## amorphous SiO₂ with a surface OH concentration of 4.1 per nm², reaction O-H* + Hf(NEtMe)4 → O-Hf(NEtMe)3* + HNEtMe (first ligand exchange), 1.45 nm² cell
r2SCAN+rVV10 results
remark: one patch of a glass that a learned potential made
r(Hf-O), bond formed, in the product geometry: 1.97 Å

## hydroxylated monoclinic HfO2(-111), with 2.3 terminal OH and 2.3 bridging OH per nm², reaction O-H* + HfCp2Cl2 → O-Hf(C5H5)2Cl* + HCl (first ligand exchange), 1.31 nm² cell
r2SCAN+rVV10 results
remark: the reference surface relaxed to a lower form; the surface rearranged as it relaxed
r(Hf-O), bond formed, in the product geometry: 1.90 Å